Simulation summary

vanadium dioxide (space group Pnnm), on the lattice of MnO2 / GGA-PBEsol / electronic density of states near the Fermi level (within about 0.2 eV): 0.900 states/eV per atom / largest local magnetic moment (spin contribution): 0.243 μ_B
ZnCl2 (space group R-3m) / PET-OMAD-S+D3(BJ) (machine-learned potential) / bulk modulus K: 29 GPa; vs measured: ZnCl2 (low-pressure phase): bulk modulus 15.1 GPa
Ge2SbAsTe5 (space group P3m1), -0.8% uniaxial strain along [1-100] / rev-vdW-DF2 / cell volume per atom: 29 Å³ per atom
BiRuSc2O6 (space group R3) / GGA-PBEsol / magnetization M: 0.1 μB per atom